Calculated properties

## Rb2K2OBr2 in I4/mmm, neutral K interstitial, 35-atom cell
SCAN0 results
remark: doubtful
net spin moment of the cell: 1 μB

## Cu6V2S4Te3Se in Cm
DFT-r2SCAN results
hole mass (harmonic mean over directions): 0.486 m_e
energy of mixing from Cu3VS2Te2 and Cu3VS2Se2 in the Cmm2 structure: 0.426 meV/atom

## Hf4GePN2 in P-6m2
DFT (LDA) results
density of states within about 0.4 eV of the Fermi level: 0.339 states/eV per atom

## CoTeS in P3m1, sheet, 4-layer
DFT-HSE06 results
computed band gap: 0.00 eV

## Co2AlSi in Fm-3m, silicon-site arsenic, 1/8 substitution
optPBE-vdW results
density of states within about 0.4 eV of the Fermi level: 0.461 states/eV per atom
spin polarisation near the Fermi level: 10.26 %
net spin moment of the cell: 9.963 μB
largest spin moment on one atom: 0.661 μB

## ScPd7Ge2, (100) film, about 8 Å thick (on the ordered crystal's own axes)
BEEF-vdW results
work function: 4.70 eV

## BaCaSb in P4/nmm, (100) surface, 12.3 Å film
PET-OMat-S (machine-learned potential) results
surface energy: 0.38 J/m²

## Zr2FeIn (110) in P4/mmm, 4.4 Å thick film
DFT-PBEsol results
surface energy: 1.46 J/m²

## MgTiAu4 in Cmmm
DFT-r2SCAN results
density of states within about 0.2 eV of the Fermi level: 0.349 states/eV per atom

## Ti2TaSi5Ge in P1
PET-OMAD-S (machine-learned potential) results
bulk modulus: 148 GPa

## CdIn2GeAs4 (100) in I-42m, 9.0 Å thick film
MACE-MPA-0+D3(BJ) (machine-learned potential) results
surface energy: 0.98 J/m²

## ordered Pb4SnSe2.5Te2.5 in P1, tellurium-site antimony (site 2 of 5), 1/10 substitution
DFT (LDA) results
remark: doubtful: it includes the strain energy of another functional's geometry
substitution energy: 1.01 eV